* Cr5IrTa6O24 in P2/m: r²SCAN+U volume per atom 10.9 Å³ per atom